Computed values

monoclinic W4Co4B2AsP in Pm
functional: DFT (PBE)
N(E) within ~0.4 eV of EF: 0.633 states/eV per atom

CuO in P42/mmc, Cl substituting for O, under +1% of biaxial strain in the (001) plane, 25% Cl
functional: DFT (PBEsol)
N(E) within ~0.4 eV of EF: 0.615 states/eV per atom

tetragonal TiHfCN in I-4m2, point defect Vac(C)^0 (next to 4 Hf and 2 Ti), simulation box of 32 atoms
functional: r2SCAN meta-GGA
N(E) within ~0.4 eV of EF: 0.328 states/eV per atom

monoclinic GeSi5C5Sn in Cm
functional: DFT (PBEsol)
N(E) within ~0.4 eV of EF: 0.103 states/eV per atom